Within DFT-HSE06, TlGaSe2(100) (I4/mcm, no. 140) (15.9 Å film) is found to have a theoretical E_g^dir of 1.285 eV.